First-principles data

formula; space group; functional; effective mass of electrons [m₀]
Li2In2SiSe6; Cc, monoclinic; r2SCAN+rVV10; 0.35